At the transition-state theory on r²SCAN+rVV10 (no better than guessing on published processes) level, the initial uptake of MoCl5 after the inhibitor trimethoxy(propyl)silane (100 Pa; a full layer wherever it stays) on clean (001) surface of C54-phase TiSi2 compared with an amorphous SiO2 surface bearing 4.1 OH/nm² (precursor at 10 Pa) (remark: this method missed its lab check on sticking probabilities; first steps on ideal surfaces, not a film's selectivity; one patch of a glass that a learned potential made; the slab has a lower form; this approach missed its lab check on selectivity; uptake on SiO2 may be too low; uptake on TiSi2(001) is rough) shows a log10(rate on TiSi2(001) / rate on SiO2) at 250 °C of 1.0, a log10(rate on TiSi2(001) / rate on SiO2) at 400 °C of 1.8 and a log10(rate on TiSi2(001) / rate on SiO2) at 550 °C of 2.2.